MACE-MPA-0 (machine-learned potential) run on SrSc2PbO6 (R32) finished: lowest zone-centre optic mode frequency (negative when imaginary) = -131.8 cm-1
RPBE run on GeSe, two-dimensional structure (remark: doubtful: it relaxed to a cell whose proportions differ from the given one's by over 8%) finished: lowest zone-centre optic mode frequency (negative when imaginary) = 54.54 cm-1
DFT (PBEsol) run on trigonal BeCdZnSe3 (#156) finished: lowest zone-centre optic mode frequency (negative when imaginary) = 37.20 cm-1
EAM (force field) run on rhombohedral FePtNi2 (#166) finished: lowest zone-centre optic mode frequency (negative when imaginary) = 65.24 cm-1
DFT (PBE) run on cubic CsSnBr3, uniaxially strained by +2% along [110] finished: lowest zone-centre optic mode frequency (negative when imaginary) = -45.65 cm-1
PET-OMat-S (machine-learned potential) run on orthorhombic Lu3Pt2PdBi3 (#44) finished: lowest zone-centre optic mode frequency (negative when imaginary) = 65.31 cm-1
PW91 run on CuPt-ordered In2PAs (#160) finished: lowest zone-centre optic mode frequency (negative when imaginary) = 47.33 cm-1
DFT (PBEsol) run on tetragonal Fe2CoPd (#123) finished: lowest zone-centre optic mode frequency (negative when imaginary) = 121.8 cm-1
SevenNet-l3i5+D3(BJ) (machine-learned potential) run on Na2Sr2CS (P-6) finished: lowest zone-centre optic mode frequency (negative when imaginary) = 76.78 cm-1
SevenNet-0 (machine-learned potential) run on Sr3ZrTi2O9 (P4/mmm) finished: lowest zone-centre optic mode frequency (negative when imaginary) = -220.5 cm-1
MACE-MPA-0 (machine-learned potential) run on wurtzite CdSe (#186), uniaxially strained by -1.5% along [0001] finished: lowest zone-centre optic mode frequency (negative when imaginary) = 34.05 cm-1
PBE+D3(BJ) run on trigonal S (#152), at 1.5 GPa finished: lowest zone-centre optic mode frequency (negative when imaginary) = 168.2 cm-1
PET-OMat-S (machine-learned potential) run on GeBi2S2Te2, sheet, +3.2% uniaxial strain in its plane, at right angles to a shortest lattice vector, other dimensions held finished: lowest zone-centre optic mode frequency (negative when imaginary) = 24.25 cm-1
PET-OMAD-S (machine-learned potential) run on orthorhombic YScAl2N4 (#25) finished: lowest zone-centre optic mode frequency (negative when imaginary) = -169.0 cm-1
DFT (PBE) run on InGaZnO4 (R3m) finished: lowest zone-centre optic mode frequency (negative when imaginary) = 85.76 cm-1
DFT (PBEsol) run on cubic ScGaO3 (#221) finished: lowest zone-centre optic mode frequency (negative when imaginary) = -260.4 cm-1
r2SCAN meta-GGA run on B1 VC, biaxially strained by +2% in the (001) plane, cell otherwise fixed finished: lowest zone-centre optic mode frequency (negative when imaginary) = 467.3 cm-1
MACE-MPA-0 (machine-learned potential) run on Bi2Te3, sheet finished: lowest zone-centre optic mode frequency (negative when imaginary) = 37.20 cm-1
MACE-MPA-0 (machine-learned potential) run on orthorhombic BaPbZr2O6 (#38) finished: lowest zone-centre optic mode frequency (negative when imaginary) = -37.03 cm-1
DFT (PBEsol) run on MgCd2SeTe2 (Cm), -1.5% uniaxial strain along [010] finished: lowest zone-centre optic mode frequency (negative when imaginary) = 35.80 cm-1
PET-OMat-S (machine-learned potential) run on tetragonal Li3AuCl4 (#139) finished: lowest zone-centre optic mode frequency (negative when imaginary) = -55.54 cm-1
rev-vdW-DF2 run on trigonal PbSnCS (#156) finished: lowest zone-centre optic mode frequency (negative when imaginary) = 17.58 cm-1
DFT (PBEsol) run on tetragonal Ag2CoAl (#123) finished: lowest zone-centre optic mode frequency (negative when imaginary) = 93.13 cm-1
SevenNet-l3i5 (machine-learned potential) run on orthorhombic GeSi3 (#31), biaxially strained by +3% in the (010) plane, cell otherwise fixed finished: lowest zone-centre optic mode frequency (negative when imaginary) = 110.7 cm-1
Tersoff (force field) run on monoclinic GeSi5 (#10), at 3 GPa finished: lowest zone-centre optic mode frequency (negative when imaginary) = 118.2 cm-1
SevenNet-l3i5 (machine-learned potential) run on orthorhombic SnGePbSiO8 (#44) finished: lowest zone-centre optic mode frequency (negative when imaginary) = 65.48 cm-1
WC run on BaF2 (Fm-3m), on the lattice of SrF2 finished: lowest zone-centre optic mode frequency (negative when imaginary) = 290.9 cm-1
DFT (PBEsol) run on orthorhombic GeSiO4 (#20) finished: lowest zone-centre optic mode frequency (negative when imaginary) = 61.99 cm-1, ⟨ε_∞⟩ = 2.580, static refractive index n(0) averaged over directions = 1.606
MACE-MPA-0+D3(BJ) (machine-learned potential) run on rhombohedral Sc4AlN5 (#166) finished: lowest zone-centre optic mode frequency (negative when imaginary) = 134.0 cm-1
DFT-LDA run on rhombohedral MgSiN2 (#160), (0001) plane strained biaxially by +3% finished: lowest zone-centre optic mode frequency (negative when imaginary) = 205.8 cm-1
SevenNet-0 (machine-learned potential) run on TaNbP2 (Imm2), -1.2% biaxial strain in the (010) plane finished: lowest zone-centre optic mode frequency (negative when imaginary) = 111.1 cm-1
SevenNet-l3i5 (machine-learned potential) run on tetragonal Pd2GeSi (#123) (remark: doubtful: it relaxed to a cell whose proportions differ from the given one's by over 8%) finished: lowest zone-centre optic mode frequency (negative when imaginary) = -64.30 cm-1